Calculated properties

Calculations on thermal ALD of Rh on Rh(111) from Rh(C2H4)2(acac), then O2, then H2 (doses: 10 Pa for 2 s then 100 Pa for 10 s then 100 Pa for 10 s, with 5 s purges, acac: acetylacetonate) with a mean-field microkinetic model on r2SCAN+rVV10//rev-vdW-DF2 (worse than guessing on published processes) (remark: this model missed its lab check; the model has no sink for the precursor's carbon, so any that stays limits growth; the slab's lower magnetic state isn't used; self-limited growth) yield a net Rh growth per cycle (100 °C) of 0.81 atoms/nm², a net Rh growth per cycle (200 °C) of 1.8 atoms/nm², a net Rh growth per cycle (300 °C) of 2.0 atoms/nm² and a net Rh growth per cycle (400 °C) of 2.7 atoms/nm².

Calculations on RhSi thermal ALD with sequential Rh(CH<sub>2</sub>CHCH<sub>2</sub>)(CO)<sub>2</sub>, SiCl<sub>4</sub> and H<sub>2</sub> pulses on Si-terminated RhSi(011) (MnP-type cell with b < a < c) (doses: 10 Pa for 2 s then 100 Pa for 10 s then 100 Pa for 10 s, with 5 s purges) with a mean-field microkinetic model on optB88-vdW//rev-vdW-DF2 (worse than guessing on published processes) (remark: this model missed its lab check; growth from the precursor alone may be false; the model has no sink for the precursor's carbon, so any that stays limits growth; unlimited, CVD-like growth from an endless supply of gas, off the film's composition, with solid C favoured) yield a net Rh growth per cycle (400 °C) of 16 atoms/nm² and a net Si growth per cycle (400 °C) of 0.75 atoms/nm².